DFT results

* 1T-HfTe₂ [P3̄m1], Sb_Te, 1 in 18: SCAN+rVV10 electronic density of states near the Fermi level (within about 0.4 eV) 0.233 states/eV per atom
* hexagonal TaB₂, Sb_Ta, 4.17% Sb: BEEF-vdW electronic density of states near the Fermi level (within about 0.4 eV) 0.317 states/eV per atom
* Ge2 Ir1 [Fm3̄m], Ga_Ge, 1 in 16: GAM electronic density of states near the Fermi level (within about 0.4 eV) 0.461 states/eV per atom
* Co2AuS4 [I41/amd]: PBEsol+DMFT largest paramagnetic-state d-shell local moment at long times 0.040 μ_B, maximum short-time (τ = 0) d-shell moment 1.320 μ_B
* Cd4HgZnSe6 [P3m1], Ag substituting for Cd (site 3 of 4), 1 in 16: r²SCANh (remark: doubtful: a missing or small moment may come from starting with too little spin, or none) theoretical width of the largest electronic gap close to E_F 0.777 eV, theoretical highest occupied to lowest unoccupied eigenvalue gap 0.000 eV, net magnetic moment of the simulation cell (spin only) 0.000 μ_B, largest on-site spin moment 0.000 μ_B
* (110)-oriented Cs2 H6 Ir1 K1 surface [Fm3̄m], 9.3 Å film: hybrid DFT (HSE06) theoretical smallest valence-to-conduction band gap at the same k-point 2.737 eV
* (110)-oriented Ag2 V3 surface [I4/mmm], 8.5 Å film: HISS WF 4.16 eV
* Ni4AgAl5 [P4/mmm]: DFT-LDA (remark: doubtful: it includes the strain energy of another functional's geometry) E_form -0.59 eV/atom